(001)-(2×1) surface of Si with a Ge surface layer one atom thick, clean away from the reaction site, reaction GeH2* → GeH* + H* (decomposition of an adsorbed fragment; the group's H moves to a surface Ge atom that is two bonds from its site) bridging the two atoms of one dimer (Ge and Ge), A = 2.36 nm² per surface cell by RPBE//r2SCAN+rVV10 (remark: r2SCAN+rVV10 missed its lab check on barriers; a lower path may exist; a state with two lone dangling bonds may have a lower, spin-polarized form) → reaction barrier 0.95 eV, reverse activation energy 0.94 eV
α-cristobalite SiO₂(101) surface with a single-silanol density of 4.9 nm⁻², reaction O-SiMe2(NMe2)* + H2O2 → O-SiMe2(OOH)* + HNMe2 (co-reactant's ligand exchange; following O-H* + SiMe2(NMe2)2 → O-SiMe2(NMe2)* + HNMe2; the grafted Si is bonded to one O of the surface), A = 1.63 nm² per surface cell by rev-vdW-DF2//r2SCAN+rVV10 (remark: r2SCAN+rVV10 missed its lab check on barriers; a higher saddle may lie on the way; a lower path may exist) → surface reaction barrier from the adsorbed reactant, E_act 0.84 eV, ETS relative to separated reactants 0.14 eV, barrier for the back reaction of the adsorbed products 1.44 eV, overall activation energy, largest rise from any state to a later one, with desorption included 1.01 eV
otherwise H-covered Si(001)-2×1, strained by +1.5% in its plane, reaction Cl* + H* → HCl(g) (recombinative desorption) at the two atoms of one dimer (Si-Cl and Si-H), 2.44 nm² cell by HSE06-D3(BJ)//r2SCAN+rVV10 with a CCSD(T) cluster correction (remark: r2SCAN+rVV10 missed its lab check on barriers; a bare dimer is flat rather than buckled in some state; no saddle was found; on this stretched face a flat dimer may be lower) → reaction barrier 2.95 eV
fluorinated wurtzite ZnO(10-10), with 11.9 F per nm², ligand transfer F* + Hacac → acac* + HF, which hands acac to a top Zn atom (originally bonded to 4 F and 1 O), 1.34 nm² cell by HSE06-D3(BJ)//r2SCAN+rVV10 (remark: r2SCAN+rVV10 missed its lab check on barriers; a higher saddle may lie on the way; the surface is metastable, as it has a lower form) → forward activation barrier starting from the adsorbed reactant 0.60 eV, transition state energy with respect to the separated reactants -0.49 eV, ETS − E_products(ads) 0.05 eV, overall energy barrier, desorption included (largest energy rise from any state to any later state) 0.70 eV